* rhombohedral La2Zn17 [R-3m, #166]: r²SCAN bulk modulus 87 GPa
* hexagonal Zr6CoSn2 [P-62m, #189]: r²SCAN volume 21.4 Å³ per atom
* Y3Pt3InSb2 [Imm2]: r²SCAN volume 24.1 Å³ per atom
* rhombohedral ScAl(BO3)2 [R-3, #148], temperature: 300, grain: 20, mass of: Al, mass: 45.0: Boltzmann equation in the hybrid HSE06, with Al's mass set to 45 share of the lattice thermal conductivity that is tunnelling between modes at 300 K by the Boltzmann equation in HSE06, with one element's mass changed 1.95 %, share of the heat-carrying phonons' scattering that is by four-phonon collisions at 300 K by the Boltzmann equation in HSE06, with one element's mass changed 2.9 %, free path beyond which half of the heat is carried at 300 K by the Boltzmann equation in HSE06, with one element's mass changed 39.6 nm, lattice thermal conductivity along a at 300 K by the Boltzmann equation in HSE06, with one element's mass changed 20.17 W/(m K), lattice thermal conductivity along b at 300 K by the Boltzmann equation in HSE06, with one element's mass changed 20.17 W/(m K), lattice thermal conductivity along c at 300 K by the Boltzmann equation in HSE06, with one element's mass changed 16.24 W/(m K)
* tetragonal KLa2Mn2O7 [I4/mmm, #139]: r²SCAN mean absorption of a small sphere in water from 400 to 700 nm 12.7 μm² per μm³
* orthorhombic TiPo2O6 [Aea2, #41]: HSE formation energy -1.64 eV per atom
* tetragonal Hf2As3Se [P4mm, #99]: r2SCAN+rVV10 bulk modulus 124 GPa
* rhombohedral Pb2FeTaO6 [R3, #146]: r2SCAN+U volume 13.0 Å³ per atom
* Cd3Ge3Mo2O12 [Ia-3d]: r2SCAN+U shear modulus 47 GPa, Young's modulus 127 GPa
* tetragonal Ba2SiAs4 [I-42d, #122], temperature: 300: Boltzmann equation in r2SCAN mean lattice thermal conductivity at 300 K by the Boltzmann equation in r2SCAN 1.22 W/(m K), lattice thermal conductivity in its worst direction at 300 K by the Boltzmann equation in r2SCAN 1.11 W/(m K), ratio of the best direction's lattice thermal conductivity to the worst's at 300 K by the Boltzmann equation in r2SCAN 1.15, mean width of the phonons, as a share of their frequency, at 300 K by the Boltzmann equation in r2SCAN 2.28 %, share of the lattice thermal conductivity that is tunnelling between modes at 300 K by the Boltzmann equation in r2SCAN 12.03 %
* rhombohedral SiClF3(11-20) surface [R3m, #160]: r2SCAN+rVV10 surface energy 0.08 J/m²
* tetragonal CdZnSi2As4 [I-4, #82]: HSE06, on the structure from r2SCAN, of the electrons alone, at long wavelengths birefringence in HSE06 0.011, refractive index in HSE06 3.241
* Zn4In2As3I5 [Pmm2]: DD-r2SCANH with spin-orbit coupling excess of the least direct gap over the band gap by DD-r2SCANH 0.00 eV
* cubic LaAcAl2O6 [Fm-3m, #225]: r²SCAN density 7.65 g/cm³, energy above competing phases 7 meV/atom, cohesive energy 6.77 eV/atom
* monoclinic Pt4IrSe4 [P21/c, #14]: r²SCAN volume 18.7 Å³ per atom
* NaSr2MgRe2O9 [P4/mmm]: r²SCAN formation energy -2.33 eV per atom
* orthorhombic Y9Sn4S10 [Cmmm, #65]: r²SCAN magnetic moment 0.00 μB per atom
* monoclinic ThCN [C2/m, #12]: r²SCAN shear modulus 37 GPa, Young's modulus 99 GPa
* hexagonal NbSe2 [P63/mmc, #194]: vdW-DF-cx density 6.63 g/cm³, energy above competing phases -30 meV/atom, states at Fermi level 0.90 per eV per atom; vs experiment: density = 6.3 g/cm³ (2H)
* hexagonal Mg2Zn3Ga(11-22) surface [P63/mmc, #194]: r²SCAN work function 4.03 eV
* tetragonal Sr3V2WO9 [P4/mmm, #123]: r2SCAN, for the best-conducting or the mean polarisation energy of the lowest plasmon for the best-conducting or the mean polarisation 1.62 eV
* rhombohedral PbTiO3 [R3m, #160]: r2SCANh, of the electrons alone, at long wavelengths birefringence 0.158, refractive index 2.493; vs experiment: PbTiO3 (P4mm): refractive index = 2.668 (ceramic, at 633 nm)
* triclinic (NO)(B2F7) [P1, #1]: r2SCAN+rVV10 volume 12.0 Å³ per atom
* YCdSnSbO7 [Imma], wavelength: 248, thickness: 2000, diameter: 50, bias: 3, gap: G0W0, bands: semilocal: a photodiode's simulation (drift-diffusion, with G0W0's gap and AMSET on r2SCAN's bands) photodiode bandwidth 2.64 GHz, quantum efficiency at 248 nm 96 %, bandwidth-efficiency product 2.55 GHz, saturation current density 298.1 A/cm²
* pyrite-type CdSe2, temperature: 600, bands: hse06, carriers: electrons, doping: 19: perturbation theory (r2SCAN) electronic permittivity, as AMSET was given it 8.9
* hexagonal YHS [P63/mmc, #194], carriers: holes, per-atom: 0.1: r²SCAN superconducting temperature with 0.1 holes per atom in r2SCAN 6.9 K, superconducting temperature by anisotropic theory with 0.1 holes per atom in r2SCAN 5.5 K, electron-phonon coupling λ with 0.1 holes per atom in r2SCAN 0.70, logarithmic mean energy of the phonons that couple with 0.1 holes per atom in r2SCAN 19.8 meV
* cubic Cu3SiH [Pm-3m, #221], spin-orbit: if heavy: anisotropic Eliashberg theory in r2SCAN superconducting temperature by anisotropic Eliashberg theory in r2SCAN, with any correction for spin-orbit coupling 3.0 K
* rhombohedral Pb3Bi3InTe8 [R-3m, #166]: r2SCAN+rVV10 formation energy -0.28 eV per atom
* tetragonal Be2PdS3 [P42/mmc, #131], temperature: 300: Boltzmann equation in PET-MAD, on a structure that the potential relaxed and DFT didn't share of the lattice thermal conductivity that is tunnelling between modes at 300 K by the Boltzmann equation in a learned potential 0.45 %, share of the heat-carrying phonons' scattering that is by four-phonon collisions at 300 K by the Boltzmann equation in a learned potential 4.4 %, free path beyond which half of the heat is carried at 300 K by the Boltzmann equation in a learned potential 114.4 nm, lattice thermal conductivity along a at 300 K by the Boltzmann equation in a learned potential 58.75 W/(m K), lattice thermal conductivity along b at 300 K by the Boltzmann equation in a learned potential 58.75 W/(m K), lattice thermal conductivity along c at 300 K by the Boltzmann equation in a learned potential 16.17 W/(m K)
* monoclinic AgCuSiTe3 [Cc, #9], temperature: 300: r²SCAN lattice thermal conductivity along c at 300 K by the Boltzmann equation in r2SCAN 1.63 W/(m K)
* ZnGa2GeP4 [I-4], temperature: 300: r²SCAN lattice thermal conductivity in its best direction at 300 K by the Boltzmann equation in r2SCAN 62.08 W/(m K), mean lattice thermal conductivity with one isotope of each element at 300 K by the Boltzmann equation in r2SCAN 66.03 W/(m K), share of the heat-carrying phonons' scattering that is by four-phonon collisions at 300 K by the Boltzmann equation in r2SCAN 10.9 %, free path beyond which half of the heat is carried at 300 K by the Boltzmann equation in r2SCAN 595.3 nm, lattice thermal conductivity along a at 300 K by the Boltzmann equation in r2SCAN 62.08 W/(m K), lattice thermal conductivity along b at 300 K by the Boltzmann equation in r2SCAN 62.08 W/(m K)
* tetragonal WP(110) surface [P42mc, #105]: r²SCAN work function 4.68 eV